{"compound": "Mg4CdZnS6 (magnesium cadmium zinc sulfide)", "space_group": "P2/m", "method": "DFT-r2SCAN", "hole eff. mass (directional harmonic avg.) [mₑ]": 0.797}
{"compound": "intermetallic Mn4Ni5", "space_group": "I4/mmm", "system": "+1.5% biaxial strain parallel to (001)", "method": "DFT-PBEsol", "remark": "not the ground state", "net spin moment [μ_B/atom]": 1.60}
{"compound": "MnCo3Ga2", "space_group": "P-3m1", "system": "at 1.5 GPa", "method": "MACE-MPA-0 (machine-learned potential)", "volume [A^3/atom]": 11.8}
{"compound": "Ta3Cu5", "space_group": "P4/mmm", "system": "+0.8% biaxial strain in the (001) plane", "method": "optB88-vdW", "near-Fermi-level density of states (DOS, window half-width ≈ 0.2 eV) [states/eV per atom]": 0.846}
{"compound": "intermetallic RhSn2", "space_group": "Cmce", "system": "+2% [100] uniaxial strain, lateral dimensions fixed", "method": "PET-MAD-S 1.6 (machine-learned potential)", "strain energy E_s [meV atom⁻¹]": 3.672, "uniaxial normal stress (compression negative) [GPa]": 2.799}
{"compound": "C8H2F4O4", "space_group": "C2/m", "system": "at 4.5 gigapascals", "method": "HSE06+D3", "remark": "doubtful", "electron band mass [mₑ]": 2.81}
{"compound": "Cd3HgSe2Te2", "space_group": "R3m", "system": "(10-10)-plane biaxial strain: -3%, cell clamped out of plane", "method": "r²SCANh", "calculated min. direct gap [eV]": 0.761}
{"compound": "Cd4SeSPo2", "space_group": "Aem2", "method": "r²SCAN+D3(BJ)+SOC", "remark": "doubtful: it includes the strain energy of another functional's geometry", "ΔH_f [eV atom⁻¹]": -0.48}
{"compound": "Y4ScP5 (yttrium scandium phosphide)", "space_group": "I4/m", "method": "OFR2", "ΔH_f [eV atom⁻¹]": -1.73}
{"compound": "intermetallic UCo2Ni2In", "space_group": "P-4m2", "method": "r²SCAN+rVV10", "near-Fermi-level density of states (DOS, window half-width ≈ 0.4 eV) [states/eV per atom]": 1.036, "energy relative to the Imm2 ordering [meV atom⁻¹]": -2.887}
{"compound": "R-niobium(V) oxide", "system": "+2.4% strain applied along the [001] axis", "method": "DFT-PBEsol", "remark": "doubtful", "hole eff. mass (directional harmonic avg.) [mₑ]": 1.998}
{"compound": "V2Ta3Mo2C7", "space_group": "R3m", "method": "DFT-PBEsol", "near-Fermi-level density of states (DOS, window half-width ≈ 0.4 eV) [states/eV per atom]": 0.487}
{"compound": "tin monosulfide (SnS)", "space_group": "Pm-3m", "method": "DFT-PBEsol", "ΔH_f [eV atom⁻¹]": -0.23, "experiment": "SnS (Pnma): formation enthalpy -100 kJ/mol, or -0.518 eV/atom (298 K)"}
{"compound": "intermetallic Ti5ZnGa2", "space_group": "I4/mmm", "method": "DFT-PBEsol", "ΔH_f [eV atom⁻¹]": -0.33}
{"compound": "PdSe2", "space_group": "P21/c", "method": "r²SCAN+rVV10", "calculated bandgap [eV]": 0.44, "experiment": "PdSe2 (Pbca): band gap 0.4 eV (thermal gap)"}
{"compound": "Rb2LaBiS4 (rubidium lanthanum bismuth sulfide)", "space_group": "P2/m", "system": "at 1 gigapascals", "method": "DFT-PBEsol", "volume [A^3/atom]": 28.2}
{"compound": "ZrTiVN3 (zirconium titanium vanadium nitride)", "space_group": "P3m1", "system": "-4.5% biaxial strain parallel to (11-20)", "method": "PET-OMat-S (machine-learned potential)", "strain energy E_s [meV atom⁻¹]": 62.20, "average in-plane stress (tensile positive) [GPa]": -23.32}
{"compound": "Ba2FeTaO6", "space_group": "P4/mmm", "method": "DFT (LDA)", "remark": "not the ground state", "net spin moment [μ_B/atom]": 0.39}
{"compound": "YPt2Sb (yttrium platinum antimonide)", "space_group": "P6_3/mmc", "method": "MS0", "near-Fermi-level density of states (DOS, window half-width ≈ 0.2 eV) [states/eV per atom]": 0.653}
{"compound": "CdHg2Zn2S5", "space_group": "R3m", "system": "at 8 GPa", "method": "LAK", "calculated bandgap [eV]": 1.15}
{"compound": "YScCS", "space_group": "P63mc", "method": "DFT-r2SCAN", "ΔH_f [eV atom⁻¹]": -1.55}
{"compound": "HfBi2Sb (hafnium bismuth antimonide)", "space_group": "Cmc2_1", "method": "DFT-HSE06", "ΔH_f [eV atom⁻¹]": -0.18}
{"compound": "Sn3GeTe4", "space_group": "P2/c", "system": "+3% uniaxial strain along [001]", "method": "DFT-PBEsol", "strain energy E_s [meV atom⁻¹]": 3.603, "uniaxial normal stress (compression negative) [GPa]": 1.517}
{"compound": "Au3Ga", "space_group": "Pnma", "method": "optB88-vdW", "near-Fermi-level density of states (DOS, window half-width ≈ 0.4 eV) [states/eV per atom]": 0.240}